First-principles data

| crystal | symmetry | functional | result |
|---|---|---|---|
| HgRbSbCl6 | P312, No. 149 | r²SCAN+rVV10 | modulus of the antimony nuclear quadrupole coupling e²Qq/h 0.879 MHz; highest NQR transition frequency for Sb 0.264 MHz; principal component of the electric field gradient at the chlorine site -9.62 ×10²¹ V/m²; chlorine electric field gradient (EFG) asymmetry parameter 0.66; modulus of the chlorine nuclear quadrupole coupling e²Qq/h 19.0 MHz; highest NQR transition frequency for Cl 10.2 MHz |
| Mg2CdO3 | P-3m1 | r2SCAN | DOS effective mass md* of the conduction band 0.33 m₀; effective density of states in the conduction band at 300 K 4.7e+18 cm⁻³; E_CB2 − E_CB1 3.98 eV; mh* 1.9 m₀; effective hole mass for density of states calculations 6.8 m₀; effective DOS Nv (T = 300 K) 4.4e+20 cm⁻³ |
| cesium rubidium gold bromide (CsRbAuBr) | R3m, No. 160 | r²SCAN+rVV10 | CBM effective mass 0.43 m₀ |
| Cs2Al2O9As2 | P-1, No. 2 | r2SCAN | principal component of the electric field gradient at the cesium site 7.68 ×10²¹ V/m²; cesium electric field gradient (EFG) asymmetry parameter 0.46; modulus of the cesium nuclear quadrupole coupling e²Qq/h 0.637 MHz; highest NQR transition frequency for Cs 0.134 MHz; principal component of the electric field gradient at the aluminum site -2.45 ×10²¹ V/m²; aluminum electric field gradient (EFG) asymmetry parameter 0.03 |
| V-Fe-Ru-Ga compound VFeRuGa | F-43m, No. 216 | r2SCAN | avg. Bader vol. (V) 9.3 Å³; avg. Bader vol. (Fe) 12.2 Å³; avg. Bader vol. (Ru) 17.0 Å³; avg. Bader vol. (Ga) 11.6 Å³ |
| sodium silver beryllium chloride (NaAgBe2Cl6) | C2/c, No. 15 | r2SCAN | formation energy -1.52 eV atom⁻¹ |
| YCo2As2 | P4/nmm | r2SCAN | ρλ along the worst axis 36.9 ×10⁻¹⁶ Ω m²; current spin polarization 26 % |
| Ti-Mn-Co-Ga compound TiMnCoGa | Pmmm, No. 47 | r2SCAN | volume-normalised absorption cross-section of a small spherical particle in water over 400–700 nm 11 μm²/μm³; volume-normalised absorption cross-section of a small spherical particle in water over 700–1350 nm 3.5 μm²/μm³ |
| NH4(HF)4F | I41/a | r²SCAN+rVV10 | DOS effective mass md* of the conduction band 0.62 m₀; effective density of states in the conduction band at 300 K 1.2e+19 cm⁻³; E_CB2 − E_CB1 2.96 eV; mh* 34 m₀; effective hole mass for density of states calculations 33 m₀; effective DOS Nv (T = 300 K) 4.8e+21 cm⁻³ |
| La3N2S | P-3m1, No. 164 | r2SCAN | shear modulus 57.4 GPa; Young's modulus 147 GPa; Poisson coefficient 0.28; density ρ 6.36 g cm⁻³; bulk modulus of elasticity 110 GPa; elastic anisotropy (universal index) 0.17 |
| La3YP4 | P2/c | r²SCAN+rVV10 | mean atomic volume 26.4 Å3/atom |
| cesium sodium antimonide (CsNa5Sb2) | Immm, No. 71 | r²SCAN+rVV10 | mean atomic volume 38.0 Å3/atom |
| Cs5PtBi2 | R-3m | r²SCAN+rVV10 | avg. Bader vol. (Cs) 40.7 Å³; avg. Bader vol. (Pt) 37.9 Å³; avg. Bader vol. (Bi) 57.2 Å³ |
| chalcopyrite SnCdSb2 | - | r²SCAN+rVV10 | bandgap calculated with spin–orbit coupling (SOC) 0.00 eV |
| K3Na2F6 | C2/m | r2SCAN | Na–F nearest-neighbor distance 2.15 Å; K–F nearest-neighbor distance 2.54 Å |
| Zr-Ga-Sn compound ZrGaSn | Cmcm, No. 63 | r2SCAN | formation energy -0.48 eV atom⁻¹ |
| Zr-Mn-Ir compound Zr4Mn3Ir | P2/m, No. 10 | r2SCAN | density of electronic states at εF 0.73 per eV per atom |
| potassium lithium cadmium oxide (KLiCd3O4) | Cm, No. 8 | HSE06 | calculated minimum direct band gap 2.04 eV; bandgap calculated with spin–orbit coupling (SOC) 2.04 eV |
| Mg6Cu2Ag | Immm | r2SCAN | interband part of Im ε(ω) at a photon energy of 3 eV 4.5; interband part of Im ε(ω) at a photon energy of 5 eV 1.8 |
| radium lanthanum cobalt sulfide (RaLa2CoS5) | I4/mcm, No. 140 | r²SCAN shifted to the HSE06 gap | n(0) 2.45; ε∞ 6.02; RI at 589 nm 2.62; birefringence in the long-wavelength limit 0.035; birefringence Δn at 589 nm 0.080; direct optical absorption onset E_onset at 1 μm⁻¹ 2.68 eV |
| lithium strontium lead chloride (Li2SrPbCl6) | R3, No. 146 | r²SCAN+rVV10 shifted to the HSE06 gap | RI at 589 nm (polarization ⊥ c) 1.90; refractive index along the c axis at 589 nm 1.87 |
| strontium yttrium nickel germanide (SrYNi2Ge4) | Amm2, No. 38 | r2SCAN | density of electronic states at εF 0.37 per eV per atom |
| RbCsPo4 | P4/mmm, No. 123 | r²SCAN+rVV10 | interband part of Im ε(ω) at a photon energy of 0.5 eV 1.8; interband part of Im ε(ω) at a photon energy of 0.75 eV 0.49; interband part of Im ε(ω) at a photon energy of 1 eV 0.23; interband part of Im ε(ω) at a photon energy of 1.25 eV 0.16; interband part of Im ε(ω) at a photon energy of 1.5 eV 0.12; interband part of Im ε(ω) at a photon energy of 2 eV 0.09 |
| Ni3RhSi4 | Pm | r2SCAN | interband part of Im ε(ω) at a photon energy of 0.5 eV 48; interband part of Im ε(ω) at a photon energy of 0.75 eV 19; interband part of Im ε(ω) at a photon energy of 1 eV 14; interband part of Im ε(ω) at a photon energy of 1.25 eV 14; interband part of Im ε(ω) at a photon energy of 1.5 eV 15; interband part of Im ε(ω) at a photon energy of 2 eV 18 |